[rev-vdW-DF2] bare Pd(111) surface, ordered monolayer of the thiol C6H6S (R-SH → RS* + ½ H2, R = phenyl), grafting density 3.81 molecules/nm², 2 per simulation cell (remark: this kind of calculation missed its lab check; r2SCAN+rVV10's magnetism here may be an artefact; such tilts were far too large): mean tilt of the tails from the surface normal = 44 degrees
[rev-vdW-DF2] hydroxylated wurtzite ZnO(0001), with 5.6 bridging OH per nm², ordered monolayer of the aminosilane C16H37NSi (O-H* + R-SiMe2(NMe2) → O-SiMe2R* + HNMe2, R = dodecyl), 2.22 molecules per nm², 2 per cell (remark: this kind of calculation missed its lab check; the polar slab has an unscreened field; such tilts were far too large): mean tilt of the tails from the surface normal = 62.5 degrees
[rev-vdW-DF2] bare tetragonal SrTiO3(001), SrO-ended, ordered monolayer of the phosphonic acid C12H27O3P (R-PO(OH)2 → RPO3H* + H*, R = dodecyl, H* on a surface anion), grafting density 2.2 molecules/nm², 2 per simulation cell (remark: this kind of calculation missed its lab check; such tilts were far too large; protons moved, so the layer isn't quite the equation's product; includes a rearrangement of the surface): mean tilt of the tails from the surface normal = 67 degrees
[rev-vdW-DF2] clean rutile SnO2(110), ordered monolayer of the alcohol C18H38O (R-OH → RO* + H*, R = octadecyl, H* on a surface anion), grafting density 4.66 molecules/nm², 2 per simulation cell (remark: this kind of calculation missed its lab check; sensitive to the slab's thickness; such tilts were far too large; protons moved, so the layer isn't quite the equation's product): mean tilt of the tails from the surface normal = 36.5 degrees
[rev-vdW-DF2] clean β-Mo2N(001), ordered monolayer of the carboxylic acid C7H6O2 (R-COOH → RCOO* + ½ H2, R = phenyl), grafting density 3.69 molecules/nm², 2 per simulation cell (remark: this kind of calculation missed its lab check; r2SCAN+rVV10's magnetism here may be an artefact; such tilts were far too large): mean tilt of the tails from the surface normal = 7.5 degrees
[rev-vdW-DF2] bare TiC(100), ordered monolayer of the carboxylic acid C13H26O2 (R-COOH → RCOO* + ½ H2, R = dodecyl), 4.29 molecules per nm², 2 per cell (remark: this kind of calculation missed its lab check; such tilts were far too large): mean tilt of the tails from the surface normal = 39 degrees
[rev-vdW-DF2] clean β-Ga2O3(010), ordered monolayer of the amine C6H7N (R-NH2 → RNH2*, R = phenyl), grafting density 4.37 molecules/nm², 3 per simulation cell (remark: this kind of calculation missed its lab check; such tilts were far too large): mean tilt of the tails from the surface normal = 23.7 degrees
[rev-vdW-DF2] bare Al(111), ordered monolayer of the carboxylic acid C8H8O2 (R-COOH → RCOO* + ½ H2, R = benzyl), 4.84 molecules per nm², 2 per cell (remark: this kind of calculation missed its lab check; such tilts were far too large): mean tilt of the tails from the surface normal = 38.5 degrees